Within PBE+D3(BJ), Bi replacing Te in ZrTe2 (zirconium(IV) telluride) [No. 164] (under -0.75% of biaxial strain in the (0001) plane, 1 in 18) is found to have a substitution energy E_sub of 1.35 eV.
FeCo2Pd3 [No. 8] was studied in SevenNet-0 (machine-learned potential) (remark: doubtful: it relaxed to a cell whose proportions differ from the given one's by over 8%), where its formation energy from the elements equals 0.05 eV per atom.
Within DFT-r2SCAN, a neutral C vacancy (next to 3 Ta and 3 Zr) in Zr2TaC3 [P-3m1] (24-atom cell) is found to have an average nearest-neighbor outward relaxation at the defect site of 0.075 angstrom and a largest atomic shift in the host crystal of 0.096 angstrom.
The (001) facet of CuAl4 [No. 71] (7.0 Å film) was studied in RPBE+D3, where its WF equals 3.96 eV.